Simulation summary

wurtzite AlN:Si with 6.25% cation-site substitution and 2.08% of cation sites vacant for charge compensation, 0 GPa, Al44Si3N48 quasirandom supercell, single configuration by r²SCAN+rVV10 → Q_Bader(Al), mean 2.50 e, Q_Bader(Si), mean 3.16 e, Q_Bader(N), mean -2.49 e
bare RuAl(110), surface Ru atom (bonded to H, 6 Al and 4 Ru; level with the adsorbate-free surface's top heavy atom; one of 2 alike) beside reacted GeH4 (split into GeH2 (on Ru) and 2 × H (on Ru)), coverage 1.00 per nm² by r²SCAN ΔSCF on r²SCAN+rVV10 geometries (remark: its lab check passed, but had no case like this; its calibration, in a metal, may not carry over; other products may be lower) → BE(Ru 3d5/2) relative to the Fermi edge with single-line experimental calibration 278.65 eV
zinc-blende GaAs in F-43m, interstitial Fe, charge +1, 3 unpaired electrons, no free-carrier scattering by PBEsol (partly with r²SCAN force constants) + T-matrix and Boltzmann transport (remark: the same calculation in r2SCAN missed its lab check on dopants that give free carriers; the defect's scattering is probably a little low; leaves out scattering by the defect's spin or reorientation; rough, as an atom is too loosely held to be harmonic; sensitive to a small gap between the defect's levels) → defect density required to reduce the lattice thermal conductivity by 10% at 300 K 4.6e+18 per cm³, defect density required to reduce the lattice thermal conductivity by 50% at 300 K 9.3e+19 per cm³
ZrIrSn in P-62m, r2SCAN structure by r2SCAN → average carrier speed at the Fermi level 6.50 ×10⁵ m/s
2×1-reconstructed (100) face of germanium with each row consisting of identically oriented OH–Ge–Ge–H dimers, band of the symmetric C-H stretch of CH2 bonded to C and N (2 modes per cell) at the reacting site after the step O-H* + Hf(NEtMe)4 → O-Hf(NEtMe)3* + HNEtMe, A_cell = 1.3 nm² by r²SCAN+rVV10 (remark: not checked against measurements; this method's intensities are noisy on Si and Ge, and weak ones by twofold or more; the product may have lower forms) → IR band intensity per simulation cell (electric field along the surface normal) 10 km/mol
Si-N cleavage reaction in the SiN_x wet etch by aqueous H3PO4 (model cluster Si(NH2)2(OH)-NH2), 3 additional explicit water molecules, 1 M etchant, associative mechanism by PBE0-D3(BJ)/SMD//B3LYP-D4 (remark: this method missed its lab check; the change with temperature is unreliable; ωB97M-V's Si-N barriers are far below those from measured etch rates) → log10 of the Eyring rate constant per bond (s⁻¹) at 80 °C and 1 M etchant 6.4, log10 of the Eyring rate constant per bond (s⁻¹) at 160 °C and 1 M etchant 7.8
hydroxylated (010) surface of β-Ga2O3 with OH densities of 5.8 nm⁻² (terminal) and 5.8 nm⁻² (bridging), N atom (in C6H18HfN3; bonded to 2 C and Hf; one of 2 alike) of the adsorbed product of the step O-H* + Hf(NMe2)4 → O-Hf(NMe2)3* + HNMe2, θ = 0.73 nm⁻² by HSE06 ΔSCF on r²SCAN+rVV10 geometries (remark: not checked against measurements; the product may have lower forms) → core-level shift (CLS) of N 1s referenced to the N atom with 2 C and one Hf as nearest neighbors in an isolated Hf(NMe2)4 molecule -0.90 eV
amorphous 1:2:1 indium-gallium-zinc oxide, Zn atom (bonded to 4 O and 1 H; to 4 O without the defect; 2.05 Å from the defect) at interstitial H (charge -1; as H on metal; nearest metals Ga at 1.6 Å, Zn at 2.1 Å, Ga at 2.7 Å, Ga at 3.1 Å and Ga at 3.2 Å) by HSE06 on r²SCAN geometries (remark: such values missed their lab check; a learned potential made the glass; usually not the lowest form at this charge; includes a lasting rearrangement of the glass) → zinc-67 quadrupolar coupling C_Q 30.4 MHz
N on O's site in amorphous In-Ga oxide (In:Ga = 1:2), at an O site originally bonded to Ga at 1.79 Å, Ga at 1.83 Å by DD-PBE0 (remark: a learned potential made the glass; not checked against measurements, and a related check on crystals missed; a single hole may be bound too weakly; one site in one model) → effective electron correlation energy (U) -0.21 eV
hydrogenated amorphous silicon carbonitride (a-SiCN:H, 39 at.% H, Si36N22C28H54 cell), reaction Si-C + H2S → Si-SH + H-C of one molecule with one Si-C bond, at one 1.89 Å bond picked for a low transition state and for a low product, with the attacked Si bonded to 1 H, 1 N and 2 C, and the leaving C to 1 H and 3 Si at angles of 90°, 110° and 146° to the bond, with the molecule beside it, before it reacts by r²SCAN+rVV10 (remark: the glass is a bond-switching model) → internuclear distance r between the attacked silicon and the leaving carbon 1.89 Å, internuclear distance r between the attacked silicon and the sulfur of the attacking molecule 4.94 Å, distance between the S of the molecule and the transferred H 1.35 Å, distance d(C–H) between the leaving and transferred atoms 5.46 Å
reaction H2O2 + In(OH)2(AsH2)(H2O) → H2O + In(OH)2(OAsH2)(H2O) in aqueous solution, pure water as a continuum only, non-dissociated solutes at 1 mol/L by LC-ωPBE-D3(BJ)/SMD//B3LYP-D4 (remark: checked against only a few measurements) → ΔG at 25 °C -268.7 kJ mol⁻¹
zinc-blende CdS, As_Cd center by r2SCAN → nearest-neighbour As–S distance, charge state +3 2.21 Å, off-center displacement of As (charge state +3) 0.00 Å
amorphous Al2O3 with 7.2 OH/nm², reaction InCp → In* + C5H5* (InCp = (cyclopentadienyl)indium), surface cell area 1.11 nm², p = 10 Pa by transition-state theory on HSE06-D3(BJ)//r²SCAN+rVV10 (remark: r2SCAN+rVV10 missed its lab check on sticking probabilities; a higher saddle may lie on the way; one patch of a glass that a learned potential made; other bonds change too; the adsorbed molecule has a nearly broken bond; the product can fall back, so it assumes a further step that takes 1 s; the slab has a lower form; with estimated vibrations) → log10 of the net rate per site in s⁻¹ at 150 °C, ignoring competing reactions -10.3, log10 of the net rate per site in s⁻¹ at 250 °C, ignoring competing reactions -10.8, log10 of the net rate per site in s⁻¹ at 350 °C, ignoring competing reactions -11.1, log10 of the net rate per site in s⁻¹ at 450 °C, ignoring competing reactions -11.3
amorphous indium zinc oxide (2:1 In:Zn) with one O replaced by N, mean across sites by DD-PBE0 (remark: a learned potential made the glass; not checked against measurements, and a related check on crystals missed; the sites that gave a value needn't be typical) → reaction energy ΔE for V_O (charge 0) + ½N2 → filled site (charge -1) with EF at the conduction band minimum (negative if favourable) 1.03 eV
gaseous BH(PH3), name: hydrido(phosphine)boron by binary-encounter-Bethe (BEB) theory on Hartree-Fock orbitals with an ωB97M-V threshold (remark: not checked against measurements) → total cross section for ionization by electron impact at 8 eV 0.143 Å², total cross section for ionization by electron impact at 10 eV 0.741 Å², total cross section for ionization by electron impact at 12 eV 1.32 Å², total cross section for ionization by electron impact at 15 eV 2.11 Å², total cross section for ionization by electron impact at 20 eV 3.79 Å², total cross section for ionization by electron impact at 30 eV 6.01 Å²
free-standing (110) slab of polar orthorhombic (Pca21) ZrO2 with 8 cation layers, polar axis along c, 3 O replaced by NH on each surface per 37 Å² cell by r²SCAN+rVV10 (remark: the same calculation in HSE06 missed its lab check; sensitive to the arrangement of H; the k-mesh can miss a band edge) → ionisation energy from the bulk band edge (face with the higher vacuum level) 6.05 eV, bulk-referenced ionization potential on the side with the lower vacuum level 5.60 eV
P21/m AuAl(010) roughened by 0.5 monolayer of its own atoms on random lattice sites, mean of 2 samples, 160 Å² surface cell, cell with β = 92° by PBEsol + SOC + Boltzmann transport (remark: the same calculation in r2SCAN missed its lab check on pure metals; a wider cell would probably scatter more) → 1 - p (0 for a specular surface) 0.703, ⟨Δρ·d⟩ per surface, average over current directions, thick film 14.74 μΩ cm nm, resistivity size-effect coefficient per surface, Δρ × t, thick-film limit, transport along [100] 18.77 μΩ cm nm, added resistivity times thickness per surface of a thick film (current perpendicular to [100]) 10.71 μΩ cm nm
clean Ru(0001) surface, reaction Ru(tmm)(CO)3 → C7H5O3Ru* + H* (by C-H scission; Ru(tmm)(CO)3 = tricarbonyl(trimethylenemethane)ruthenium) at a full inhibitor layer of benzaldehyde (bound by benzaldehyde → C7H5O* + ½ H2; 2.5 per nm²), less one molecule per cell,, slab cell with a surface area of 1.57 nm² by rev-vdW-DF2//r²SCAN+rVV10 (remark: not checked against measurements) → transition-state energy relative to the separated reactants -0.04 eV, ETS − EIS, with the adsorbed state as initial state (IS) 0.61 eV, ETS(inhibited) − ETS(uninhibited), each at its best site 3.00 eV, reaction energy from the separated reactants to the adsorbed products -0.42 eV
amorphous In-Ga-O with In:Ga = 1:5, O atom (bonded to 2 In and 2 Ga; 2.94 Å from the defect) at an O vacancy holding one H (charge -1; as H on metal; the missing O was bonded to 3 Ga; nearest metals Ga at 1.9 Å, Ga at 2.0 Å, Ga at 2.6 Å, Ga at 3.2 Å and Ga at 3.4 Å) by HSE06 on r²SCAN geometries (remark: such values missed their lab check; a learned potential made the glass; metals trap two of the electrons, and in HSE06 such forms are almost never as stable as charge +1; the sign means little, as η is near 1) → ¹⁷O C_Q -2.19 MHz
hexagonal MgAuGa intermetallic in #189, r2SCAN-optimized geometry by r²SCAN + SOC → average carrier speed at the Fermi level 9.73 ×10⁵ m/s
PtSi in Pnma, randomly placed Si vacancies, 3.0 per 100 lattice sites, or 6% of the Si sites by r²SCAN on PBEsol geometries (remark: the perfect host distorts too) → rough proportion of the projected density of states (PDOS) at the Fermi energy due to silicon 20 %, rough proportion of the projected density of states (PDOS) at the Fermi energy due to platinum 80 %
an isolated pair of neutral Ge and Ta atoms, lowest electronic state found, spin-unrestricted by scalar-relativistic PBE0 (remark: unlike r2SCAN's) → number of excess majority-spin electrons at a distance of 2 Å 1
amorphous In-Zn-O with In:Zn = 1:1, O atom (bonded to 1 In and 3 Zn; 2.49 Å from the defect) at interstitial H (charge +1; as a hydroxyl; nearest metals Zn at 2.5 Å, In at 2.6 Å, In at 2.6 Å, Zn at 2.6 Å and Zn at 2.9 Å) by HSE06 on r²SCAN geometries (remark: such values missed their lab check; a learned potential made the glass; includes a lasting rearrangement of the glass) → ¹⁷O C_Q -2.58 MHz
amorphous Si3N4 surface with 4.3 NH2 nm⁻² and 4.3 NH nm⁻², reaction [C2H3O2]* + Hf(OiPr)4 → OiPr* + [C2H3O2]Hf(OiPr)3 (Hf(OiPr)4 = tetraisopropoxohafnium) at a full inhibitor layer of acetic acid (bound by AcOH + NH2* → C2H3O2* + NH3; 4.3 per nm²), less one molecule per cell,, slab cell with a surface area of 1.16 nm² by r²SCAN+rVV10 (remark: not checked against measurements; from a constrained structure, not a true saddle; its edge-sharing tetrahedra may be unusually reactive; one patch of a glass that a learned potential made; the slab has a lower form) → transition-state energy relative to the separated reactants 0.60 eV